Hf-substituted perovskite CaTiO3 (5 Hf on Ti sites per 8 formula units), 1 SQS cell, stress = 0; PBEsol (remark: not checked against measurements); total energy minus the combined energy of 0.375 CaTiO3 and 0.625 CaHfO3, each in the perovskite structure: 59.2 meV per formula unit